Computed values

In$_4$Al$_3$NP$_6$ (R3m); HSE06; formation energy -0.32 eV/atom